1. orthorhombic La3Ti2Ge2Si2N11 (Pba2): HSE06, on the structure from r2SCAN electronic permittivity in HSE06 5.56
2. BaIn2O4 (Pna21): HSE06, on the structure from r2SCANh electronic permittivity in HSE06 3.48
3. orthorhombic SiO2 (Immm): HSE06, on the structure from r2SCAN electronic permittivity in HSE06 1.70 [observed: SiO2 (amorphous): electronic permittivity = 2.25]
4. trigonal RbErBeCl6 (P3): HSE06, on the structure from r2SCAN+rVV10 electronic permittivity in HSE06 2.51
5. Na2Si2O5 (P21): HSE06, on the structure from r2SCAN electronic permittivity in HSE06 2.25
6. La2InN3 (Pnma): HSE06, on the structure from r2SCAN electronic permittivity in HSE06 7.69
7. monoclinic K4TaNb3O8F8 (P2/c): HSE06, on the structure from r2SCANh electronic permittivity in HSE06 2.98
8. AlVO4 (C2/m): HSE06, on the structure from r2SCAN+U electronic permittivity in HSE06 4.35
9. cubic NaSbTe2 (Fd-3m): HSE06, on the structure from r2SCAN+rVV10 electronic permittivity in HSE06 13.86
10. SbAsTe2Se (P3m1): HSE06, on the structure from r2SCAN+rVV10 electronic permittivity in HSE06 26.28
11. brookite TiO2 (Pbca): HSE06, on the structure from r2SCAN electronic permittivity in HSE06 5.59 [observed: TiO2 (rutile, P42/mnm): electronic permittivity = 7.33 (low temperature)]
12. rhombohedral Gd3BiMnTi3O14 (R-3m): HSE06, on the structure from r2SCAN electronic permittivity in HSE06 5.69